Simulation summary

r²SCAN predicts that ordered Sn₀.₅Ge₀.₅S₁.₅Se₀.₅ (space group P1) (-1.5% biaxial strain parallel to (001)) has a mean electron mass of 0.37 m_e.
GGA-PBE predicts that ordered Sc₀.₇₅In₀.₁₂₅Al₀.₁₂₅N (space group Pmmm) has a mean electron mass of 0.27 m_e.
r²SCAN gives ZrO2 (space group P42/nmc) a mean electron mass of 0.84 m_e.
r2SCAN+rVV10 predicts that a 2D form of Hf₂ZrS₂Se₄ (uniaxial strain ε_yy = +0.75%, y in-plane and ⊥ shortest lattice vector) (remark: doubtful) has a mean electron mass of 0.43 m_e.
PBE+U predicts that Cu2GaAlO4 (space group C2/m) has a mean electron mass of 0.44 m_e.
GGA-PBEsol predicts that ordered Si₀.₅Ge₀.₅O₂ (space group P2₁/c) (+1.5% biaxial strain parallel to (001)) has a mean electron mass of 0.34 m_e.
GGA-PBEsol gives monoclinic CsH₂PO₄ (space group P2₁/m) (+3.38% [001]/[010] shear strain) a mean electron mass of 0.47 m_e.
GGA-PBE predicts that TaVO₅ (space group Cm) (uniaxial ε_[100] = +4.5%, ε_⊥ = 0) (remark: doubtful) has a mean electron mass of 4.35 m_e.
r2SCAN+rVV10 gives HfSnS₃Se (space group P3m1) ([1-100] axis strained uniaxially by +2.4%) a mean electron mass of 0.47 m_e.
DFT-LDA predicts that ordered CdTe₀.₂₅S₀.₇₅ (space group P-43m) has a mean electron mass of 0.07 m_e.
GGA-PBEsol predicts that Ba₂YNbO₆ (space group Fm-3m) ([111] axis strained uniaxially by -3%) has a mean electron mass of 0.62 m_e.
GGA-PBE predicts that BaPbTiSnO₆ (space group P4₂/mmc) (remark: doubtful) has a mean electron mass of 0.63 m_e.